| Crystal | System | Method | Remark | Mean bulk-based ionization potential (IP) of the top and bottom surfaces [eV] |
|---|---|---|---|---|
| freestanding (010)-oriented HfO2 thin film 6 cation layers thick, cut from the ferroelectric orthorhombic Pca2_1 phase | polar c axis, 1 × (3 O → 2 N) per 26 Å² cell on each surface | r2SCAN+rVV10 | the same calculation in HSE06 missed its lab check; the k-mesh can miss a band edge | 7.56 |